First-principles data

Crystal  Symmetry  System  Functional  Remark  Result
monoclinic HfO2  P21/c  Au at an interstitial site, charge 0, spin 1/2, about C1 symmetry, nucleus: O with 3 Hf at 2.08 to 2.12 Å, 2.65 Å from the atom with the most spin  r2SCAN on HSE06 geometries  this charge is never the stable one  e²qQ/h for ¹⁷O 1.07 MHz; Voronoi atomic spin population ρ 0.036 electrons
alpha-quartz SiO2  P3221  H at an interstitial site next to F at an interstitial site, charge -1, spin 1/2, about C1 symmetry, nucleus: O with 2 Si at 1.60 to 1.62 Å, 2.57 Å from the atom with the most spin, the higher in isotropic coupling's size of 2 such  r2SCAN on HSE06 geometries  this charge is never the stable one  e²qQ/h for ¹⁷O -5.01 MHz; Voronoi atomic spin population ρ 0.014 electrons
alpha-Al2O3  R-3c  vacancy on the Al sublattice next to a substitutional Cl impurity at the O site, charge -1, spin 1/2, about C1 symmetry, nucleus: O with 3 Al at 1.88 to 1.95 Å, with the most spin  r2SCAN on HSE06 geometries  -  e²qQ/h for ¹⁷O -10.9 MHz; Voronoi atomic spin population ρ 0.687 electrons
β-Ga2O3  C2/m  N at an interstitial site, charge 0, spin 1/2, about C1 symmetry, nucleus: O with 3 Ga at 1.83 to 1.94 Å, 2.88 Å from the atom with the most spin  r2SCAN on HSE06 geometries  -  e²qQ/h for ¹⁷O 5.39 MHz; Voronoi atomic spin population ρ 0.014 electrons
tetragonal SrTiO3  I4/mcm  vacancy of O next to a vacancy of Sr, charge +1, spin 1/2, on the O site with 4 Sr and 2 Ti at a mean 2.49 Å, about C1 symmetry, nucleus: O with 2 Ti at 1.86 to 1.95 Å and 3 Sr at 2.76 to 2.84 Å, 2.68 Å from the atom with the most spin  r2SCAN on HSE06 geometries  this charge is never the stable one; some of the distortion may be the host's own  e²qQ/h for ¹⁷O -0.82 MHz; Voronoi atomic spin population ρ 0.021 electrons
monoclinic ZrO2  -  N at an interstitial site, charge +2, spin 1/2, about C1 symmetry, nucleus: O with 1 N at 1.35 Å and 3 Zr at 2.24 to 2.46 Å, 1.35 Å from the atom with the most spin  r2SCAN on HSE06 geometries  -  e²qQ/h for ¹⁷O -11.4 MHz; Voronoi atomic spin population ρ 0.142 electrons
anatase TiO2  I41/amd  Sn on Ti's site, charge +1, spin 1/2, about C2v symmetry, nucleus: O with 3 Ti at 1.92 to 1.99 Å, 2.71 Å from the atom with the most spin, mean of 4 alike  PBEsol on HSE06 geometries  the sign means little, as η is near 1  e²qQ/h for ¹⁷O 1.15 MHz
bixbyite In2O3  Ia-3  substitutional Y impurity at the In site, charge +1, spin 1/2, on the In site with 6 O at a mean 2.19 Å, about C2 symmetry, nucleus: O with 3 In at 2.15 to 2.26 Å, with the most spin, mean of 2 alike  r2SCAN on HSE06 geometries  -  e²qQ/h for ¹⁷O -6.35 MHz; Voronoi atomic spin population ρ 0.418 electrons
ordered Hf0.5Zr0.5O2  Pc  substitutional Al impurity at the Zr site, polar orthorhombic phase, Hf and Zr in alternate (001) planes, charge +1, spin 1, about C1 symmetry, nucleus: O with 2 Hf at 2.02 to 2.21 Å and 1 Zr at 2.15 Å, 2.65 Å from the atom with the most spin  r2SCAN on HSE06 geometries  a lower, rearranged state exists  e²qQ/h for ¹⁷O 1.72 MHz; Voronoi atomic spin population ρ 0.078 electrons
ZnGaInO4  P2/m  Zn on the Ga site next to a substitutional Sn impurity at the In site, Ga and Zn ordered in rows, charge +1, spin 1/2, on the In site with 6 O at a mean 2.19 Å, about Cs symmetry, nucleus: O with 1 Zn at 2.00 Å and 3 In at 2.16 to 2.17 Å, 2.89 Å from the atom with the most spin, mean of 2 alike  DD-PBE0 on HSE06 geometries  the sign means little, as η is near 1  e²qQ/h for ¹⁷O 0.56 MHz
cassiterite (SnO2)  -  vacancy on the O sublattice next to a substitutional N impurity at the O site, charge +2, spin 1/2, about C2v symmetry, nucleus: O with 3 Sn at 2.04 to 2.11 Å, 2.85 Å from the atom with the most spin, mean of 4 alike  r2SCAN on HSE06 geometries  -  e²qQ/h for ¹⁷O 6.25 MHz; Voronoi atomic spin population ρ 0.017 electrons
diamond cubic Si  Fd-3m  Au on Si's site next to interstitial O, charge 0, spin 1/2, about Cs symmetry, nucleus: O with 2 Si at 1.62 to 1.63 Å, part of the defect, 3.79 Å from the atom with the most spin  r2SCAN on HSE06 geometries  -  e²qQ/h for ¹⁷O -5.07 MHz; Voronoi atomic spin population ρ 0.004 electrons